DFT results

BaLu₂S₄ in No. 62, absolute temperature 300 K | r2SCAN meta-GGA | lattice thermal conductivity 3.7 W/(m K) | isotopically pure lattice thermal conductivity 3.7 W/(m K) | lattice thermal conductivity at a crystallite size of 100 nm 2.3 W/(m K) | lattice thermal diffusivity (D_lat) 2.4 mm²/s | isochoric volumetric heat capacity 1.57 MJ/(m³ K) | heat-capacity-weighted relative anharmonic linewidth (% of phonon frequency) 1.6
SrFe₃O(PO₄)₃ in No. 11, absolute temperature 300 K | r2SCAN+U | lattice thermal conductivity 2.5 W/(m K) | isotopically pure lattice thermal conductivity 2.5 W/(m K) | lattice thermal conductivity at a crystallite size of 100 nm 2.0 W/(m K) | lattice thermal diffusivity (D_lat) 1.1 mm²/s | isochoric volumetric heat capacity 2.27 MJ/(m³ K) | heat-capacity-weighted relative anharmonic linewidth (% of phonon frequency) 2.6
AgInGeSe4 in I-4, at 300 K | r2SCAN+rVV10 | lattice contribution to the thermal conductivity parallel to a 2.4 W/(m K) | κph ∥ b 2.4 W/(m K) | κL along c 2.1 W/(m K)
Zn₂MnTa₂O₈ in No. 15, absolute temperature 300 K | r2SCAN+U | lattice thermal conductivity 4.1 W/(m K) | isotopically pure lattice thermal conductivity 4.1 W/(m K) | lattice thermal conductivity at a crystallite size of 100 nm 2.8 W/(m K) | lattice thermal diffusivity (D_lat) 1.5 mm²/s | isochoric volumetric heat capacity 2.78 MJ/(m³ K) | heat-capacity-weighted relative anharmonic linewidth (% of phonon frequency) 2.6
BaSrAl₄O₈ in No. 44, absolute temperature 600 K | r2SCAN meta-GGA | lattice thermal conductivity 2.3 W/(m K) | isotopically pure lattice thermal conductivity 2.3 W/(m K) | lattice thermal conductivity at a crystallite size of 100 nm 2.0 W/(m K) | lattice thermal diffusivity (D_lat) 0.85 mm²/s | isochoric volumetric heat capacity 2.68 MJ/(m³ K) | heat-capacity-weighted relative anharmonic linewidth (% of phonon frequency) 3.7
manganese(II) fluoride (MnF₂) in No. 60, absolute temperature 300 K | r2SCAN+U | lattice thermal conductivity 4.2 W/(m K) | isotopically pure lattice thermal conductivity 4.2 W/(m K) | lattice thermal conductivity at a crystallite size of 100 nm 3.5 W/(m K) | lattice thermal diffusivity (D_lat) 1.5 mm²/s | isochoric volumetric heat capacity 2.82 MJ/(m³ K) | heat-capacity-weighted relative anharmonic linewidth (% of phonon frequency) 3.5 [measured: MnF2 (P42/mnm): thermal conductivity = 7.7 W/(m K) (single crystal, along a, 300 K)]
CuPdTeO₆ in No. 15, absolute temperature 600 K | r2SCAN meta-GGA | lattice contribution to the thermal conductivity parallel to a 5.7 W/(m K) | κph ∥ b 6.2 W/(m K) | κL along c 2.9 W/(m K)
Ca₂BiO₂(AsO₄) in No. 36, absolute temperature 300 K | r2SCAN meta-GGA | lattice contribution to the thermal conductivity parallel to a 1.7 W/(m K) | κph ∥ b 1.0 W/(m K) | κL along c 2.6 W/(m K)
ordered Mg₀.₇₅Cd₀.₂₅O in No. 65, absolute temperature 600 K | r2SCAN meta-GGA | lattice thermal conductivity 4.4 W/(m K) | isotopically pure lattice thermal conductivity 4.4 W/(m K) | lattice thermal conductivity at a crystallite size of 100 nm 3.5 W/(m K) | lattice thermal diffusivity (D_lat) 1.2 mm²/s | isochoric volumetric heat capacity 3.76 MJ/(m³ K) | heat-capacity-weighted relative anharmonic linewidth (% of phonon frequency) 5.9
YScCF₂ in No. 156, absolute temperature 300 K | r2SCAN meta-GGA | lattice contribution to the thermal conductivity parallel to a 5.6 W/(m K) | κph ∥ b 5.6 W/(m K) | κL along c 3.3 W/(m K)
La₃Bi₅O₁₂ in No. 217, absolute temperature 600 K | r2SCAN meta-GGA | lattice thermal conductivity 1.2 W/(m K) | isotopically pure lattice thermal conductivity 1.2 W/(m K) | lattice thermal conductivity at a crystallite size of 100 nm 1.0 W/(m K) | lattice thermal diffusivity (D_lat) 0.58 mm²/s | isochoric volumetric heat capacity 2.16 MJ/(m³ K) | heat-capacity-weighted relative anharmonic linewidth (% of phonon frequency) 7.9
lanthanum phosphate (LaPO₄) in No. 63, absolute temperature 600 K | r2SCAN meta-GGA | lattice contribution to the thermal conductivity parallel to a 3.4 W/(m K) | κph ∥ b 3.9 W/(m K) | κL along c 3.6 W/(m K)
2H-molybdenum disulfide in No. 194, absolute temperature 300 K | r2SCAN+rVV10 | lattice thermal conductivity 66 W/(m K) | isotopically pure lattice thermal conductivity 78 W/(m K) | lattice thermal conductivity at a crystallite size of 100 nm 27 W/(m K) | lattice thermal diffusivity (D_lat) 35 mm²/s | isochoric volumetric heat capacity 1.90 MJ/(m³ K) | heat-capacity-weighted relative anharmonic linewidth (% of phonon frequency) 0.21 [measured: thermal conductivity = 52 W/(m K) (298 K, few-layer)]
silicon ditelluride (SiTe₂) in No. 14, absolute temperature 600 K | r2SCAN+rVV10 | lattice thermal conductivity 0.70 W/(m K) | isotopically pure lattice thermal conductivity 0.71 W/(m K) | lattice thermal conductivity at a crystallite size of 100 nm 0.62 W/(m K) | lattice thermal diffusivity (D_lat) 0.59 mm²/s | isochoric volumetric heat capacity 1.20 MJ/(m³ K) | heat-capacity-weighted relative anharmonic linewidth (% of phonon frequency) 2.3
Mg₂Ta₂O₇ in No. 2, absolute temperature 300 K | r2SCAN meta-GGA | lattice contribution to the thermal conductivity parallel to a 3.9 W/(m K) | κph ∥ b 4.2 W/(m K) | κL along c 3.9 W/(m K)
CuGaI₃Br in No. 1, absolute temperature 300 K | r2SCAN+rVV10 | lattice thermal conductivity 0.83 W/(m K) | isotopically pure lattice thermal conductivity 0.83 W/(m K) | lattice thermal conductivity at a crystallite size of 100 nm 0.67 W/(m K) | lattice thermal diffusivity (D_lat) 0.70 mm²/s | isochoric volumetric heat capacity 1.19 MJ/(m³ K) | heat-capacity-weighted relative anharmonic linewidth (% of phonon frequency) 3.3
strontium orthogermanate (Sr₂GeO₄) in No. 14, absolute temperature 600 K | r2SCAN meta-GGA | lattice contribution to the thermal conductivity parallel to a 1.2 W/(m K) | κph ∥ b 1.6 W/(m K) | κL along c 1.2 W/(m K)
Ti₂Ni₂GaBi in No. 122, absolute temperature 600 K | r2SCAN meta-GGA | lattice thermal conductivity 4.2 W/(m K) | isotopically pure lattice thermal conductivity 4.2 W/(m K) | lattice thermal conductivity at a crystallite size of 100 nm 2.8 W/(m K) | lattice thermal diffusivity (D_lat) 1.7 mm²/s | isochoric volumetric heat capacity 2.43 MJ/(m³ K) | heat-capacity-weighted relative anharmonic linewidth (% of phonon frequency) 1.4
PdSeO3 in P21/m, at 300 K | r2SCAN+rVV10 | lattice thermal conductivity 8.5 W/(m K) | isotopically pure lattice thermal conductivity 8.7 W/(m K) | lattice thermal conductivity at a crystallite size of 100 nm 5.8 W/(m K) | lattice thermal diffusivity (D_lat) 4.1 mm²/s | isochoric volumetric heat capacity 2.07 MJ/(m³ K) | heat-capacity-weighted relative anharmonic linewidth (% of phonon frequency) 0.90
AcPaS4 in P4/mmm, at 600 K | r2SCAN+rVV10 | lattice contribution to the thermal conductivity parallel to a 2.7 W/(m K) | κph ∥ b 2.7 W/(m K) | κL along c 1.8 W/(m K)
B₂AsP in No. 122, absolute temperature 300 K | r2SCAN meta-GGA | lattice thermal conductivity 260 W/(m K) | isotopically pure lattice thermal conductivity 270 W/(m K) | lattice thermal conductivity at a crystallite size of 100 nm 41 W/(m K) | lattice thermal diffusivity (D_lat) 130 mm²/s | isochoric volumetric heat capacity 2.08 MJ/(m³ K) | heat-capacity-weighted relative anharmonic linewidth (% of phonon frequency) 0.12
ordered In₀.₂₅Al₀.₇₅As in No. 215, absolute temperature 600 K | r2SCAN meta-GGA | lattice thermal conductivity 13 W/(m K) | isotopically pure lattice thermal conductivity 13 W/(m K) | lattice thermal conductivity at a crystallite size of 100 nm 6.6 W/(m K) | lattice thermal diffusivity (D_lat) 7.9 mm²/s | isochoric volumetric heat capacity 1.67 MJ/(m³ K) | heat-capacity-weighted relative anharmonic linewidth (% of phonon frequency) 0.95
SrMn2As2 in I4/mmm, at 300 K | r2SCAN meta-GGA | lattice thermal conductivity 3.3 W/(m K) | isotopically pure lattice thermal conductivity 3.3 W/(m K) | lattice thermal conductivity at a crystallite size of 100 nm 2.5 W/(m K) | lattice thermal diffusivity (D_lat) 1.8 mm²/s | isochoric volumetric heat capacity 1.81 MJ/(m³ K) | heat-capacity-weighted relative anharmonic linewidth (% of phonon frequency) 1.7
Ti2Ag in I4/mmm, at 600 K | r2SCAN meta-GGA (remark: metallic, and in good metals electrons carry most of the heat; by r2SCAN, their part is 33 W/(m K) at 300 K; the lattice part leaves out scattering by electrons, so may be too high) | lattice contribution to the thermal conductivity parallel to a 5.5 W/(m K) | κph ∥ b 5.5 W/(m K) | κL along c 2.6 W/(m K)